DFT results

A free-standing 0.72 nm thick (110) film of Al3Sc in Pm-3m, #221 (5 atomic planes, Al termination on each side, ordered O adsorption on the top surface at 4.2 atoms nm⁻², [1-10] transport at 300 K) was studied in RPBE on rescaled r2SCAN geometries (remark: not checked against measurements), where its ballistic conductance divided by width (Gb/W) equals 2.68 G₀/nm, its ballistic conductance normalised to cross-sectional area equals 0.284 ×10¹⁵ S/m², its ballistic conductance per unit area relative to bulk equals 0.505, its σ/σ_bulk in the constant relaxation time approximation with τ = τ_bulk equals 0.222 and its ballistic conductance normalized to the clean-film value in the same crystallographic direction equals 0.432. A free-standing 1.82 nm thick (110) film of NiAl in Pm-3m (9 atomic layers, with 8.6 O atoms/nm² adsorbed in an ordered layer on the top face, 300 K, current along [1-10]) was studied in PBEsol on rescaled r2SCAN geometries (remark: not checked against measurements), where its width-normalised ballistic conductance for a chemical potential shift of -0.2 eV equals 12.7 G₀/nm, its width-normalised ballistic conductance for a chemical potential shift of -0.1 eV equals 13.3 G₀/nm, its width-normalised ballistic conductance for a chemical potential shift of +0.1 eV equals 13.9 G₀/nm and its width-normalised ballistic conductance for a chemical potential shift of +0.2 eV equals 13.6 G₀/nm. Within PBEsol on rescaled r2SCAN geometries, a free-standing 0.41 nm thick (110) film of Ir in Fm-3m (3 atomic layers, 300 K, current along [1-10]) (remark: not checked against measurements) is found to have a width-normalised ballistic conductance for a chemical potential shift of -0.2 eV of 7.92 G₀/nm, a width-normalised ballistic conductance for a chemical potential shift of -0.1 eV of 7.42 G₀/nm, a width-normalised ballistic conductance for a chemical potential shift of +0.1 eV of 12.1 G₀/nm and a width-normalised ballistic conductance for a chemical potential shift of +0.2 eV of 12.3 G₀/nm. Within PBEsol on rescaled r2SCAN geometries, a free-standing 1.84 nm thick (111) film of CoSi2 in Fm-3m, #225 (18-atomic-layer slab, both surfaces Si-terminated, unrelaxed spacing of 0.77 Å to the subsurface Co layer, ordered F adlayer (8.2 atoms/nm²) on the top surface, T = 300 K, transport along [1-21]) (remark: not checked against measurements; partly reconstructed from the ideal cut) is found to have a width-normalised ballistic conductance for a chemical potential shift of -0.2 eV of 16.8 G₀/nm, a width-normalised ballistic conductance for a chemical potential shift of -0.1 eV of 16.4 G₀/nm, a width-normalised ballistic conductance for a chemical potential shift of +0.1 eV of 15.2 G₀/nm and a width-normalised ballistic conductance for a chemical potential shift of +0.2 eV of 14.1 G₀/nm. Within PBEsol on rescaled r2SCAN geometries, a free-standing 1.05 nm thick (110) film of AlRu in Pm-3m, #221 (5-atomic-layer slab, ordered O adsorption on the top side at a coverage of 7.9 × 10¹⁴ atoms/cm², conduction along [001] at 300 K) (remark: not checked against measurements; functionals differ widely on its moments) is found to have a width-normalised ballistic conductance for a chemical potential shift of -0.2 eV of 18.0 G₀/nm, a width-normalised ballistic conductance for a chemical potential shift of -0.1 eV of 17.7 G₀/nm, a width-normalised ballistic conductance for a chemical potential shift of +0.1 eV of 14.2 G₀/nm and a width-normalised ballistic conductance for a chemical potential shift of +0.2 eV of 13.2 G₀/nm. A free-standing 0.22 nm thick (110) film of Mo in Im-3m (1 atomic layer, 300 K, current along [001]) was studied in PBEsol on rescaled r2SCAN geometries (remark: not checked against measurements; the relaxation wasn't fully converged; functionals differ widely on its moments), where its width-normalised ballistic conductance for a chemical potential shift of -0.2 eV equals 10.3 G₀/nm, its width-normalised ballistic conductance for a chemical potential shift of -0.1 eV equals 10.8 G₀/nm, its width-normalised ballistic conductance for a chemical potential shift of +0.1 eV equals 11.2 G₀/nm and its width-normalised ballistic conductance for a chemical potential shift of +0.2 eV equals 11.2 G₀/nm. Within PBEsol on rescaled r2SCAN geometries, a free-standing 0.7 nm thick (10-10) film of Ru in P6_3/mmc, #194 (6-layer slab, Ru-terminated on both sides with an as-cut outer interlayer spacing of 0.78 Å, ordered Cl adlayer on the top surface at 8.7 atoms/nm², transport along [1-210] at 300 K) (remark: not checked against measurements; functionals differ widely on its moments; the adsorbed atoms are so close that they probably repel and overlap) is found to have a width-normalised ballistic conductance for a chemical potential shift of -0.2 eV of 13.0 G₀/nm, a width-normalised ballistic conductance for a chemical potential shift of -0.1 eV of 13.6 G₀/nm, a width-normalised ballistic conductance for a chemical potential shift of +0.1 eV of 11.7 G₀/nm and a width-normalised ballistic conductance for a chemical potential shift of +0.2 eV of 10.9 G₀/nm. A free-standing 0.84 nm thick (10-10) film of MoP in P-6m2 (6 atomic layers, unlike faces with the top one P-terminated, with 9.7 Cl atoms/nm² adsorbed in an ordered layer on the top face, 300 K, current along [1-210]) was studied in PBEsol + non-self-consistent spin-orbit coupling on rescaled r2SCAN geometries (remark: not checked against measurements; the adsorbed atoms are so close that they probably repel and overlap), where its width-normalised ballistic conductance for a chemical potential shift of -0.2 eV equals 6.62 G₀/nm, its width-normalised ballistic conductance for a chemical potential shift of -0.1 eV equals 6.75 G₀/nm, its width-normalised ballistic conductance for a chemical potential shift of +0.1 eV equals 7.91 G₀/nm and its width-normalised ballistic conductance for a chemical potential shift of +0.2 eV equals 7.07 G₀/nm. A free-standing 0.68 nm thick (110) film of MoSi2 in I4/mmm, #139 (at 300 K, for charge transport in the [1-10] direction in a slab of 3 atomic planes) was studied in r2SCAN meta-GGA (remark: not checked against measurements), where its ballistic conductance divided by width (Gb/W) equals 5.72 G₀/nm, its ballistic conductance normalised to cross-sectional area equals 0.652 ×10¹⁵ S/m², its ballistic conductance per unit area relative to bulk equals 5.80 and its σ/σ_bulk in the constant relaxation time approximation with τ = τ_bulk equals 4.65. Within PBEsol on rescaled r2SCAN geometries, a free-standing 2.28 nm thick (100) film of Rh in Fm-3m (12 atomic layers, 300 K, current along [011]) (remark: not checked against measurements) is found to have a ballistic conductance divided by width (Gb/W) of 54.2 G₀/nm, a ballistic conductance normalised to cross-sectional area of 1.85 ×10¹⁵ S/m², a ballistic conductance per unit area relative to bulk of 0.796 and a σ/σ_bulk in the constant relaxation time approximation with τ = τ_bulk of 0.620. Within PBEsol + non-self-consistent spin-orbit coupling on rescaled r2SCAN geometries, a free-standing 1.77 nm thick (10-10) film of CW in P-6m2, #187 (thickness: 14 atomic layers, surfaces: nonequivalent, top termination: C, temperature: 300 K, current direction: [1-210]) (remark: not checked against measurements; functionals differ widely on its moments) is found to have a width-normalised ballistic conductance for a chemical potential shift of -0.2 eV of 15.3 G₀/nm, a width-normalised ballistic conductance for a chemical potential shift of -0.1 eV of 14.8 G₀/nm, a width-normalised ballistic conductance for a chemical potential shift of +0.1 eV of 11.3 G₀/nm and a width-normalised ballistic conductance for a chemical potential shift of +0.2 eV of 10.0 G₀/nm.